LAK on r2SCAN geometries run on InGaZnO4 in the amorphous phase, In atom (neighbours O at 2.09, 2.11, 2.12, 2.25 and 2.28 Å; nearest metal Zn at 3.06 Å; 4.1 Å from the defect) at an O vacancy holding one H (charge 0; as H on metal; the missing O was bonded to 1 In, 1 Ga and 2 Zn; nearest metals Ga at 2.0 Å, Zn at 2.2 Å, In at 2.3 Å, Zn at 2.4 Å and In at 3.5 Å) (remark: not checked against measurements; a learned potential made the glass; it may ionize in a larger cell; the isotropic part lacks core polarization; this form is never the stable one in HSE06) finished: isotropic ¹¹⁵In hyperfine coupling = 169 MHz, principal ¹¹⁵In hyperfine value (smallest in size) = 165 MHz, principal ¹¹⁵In hyperfine value (middle in size) = 165 MHz, principal ¹¹⁵In hyperfine value (largest in size) = 176 MHz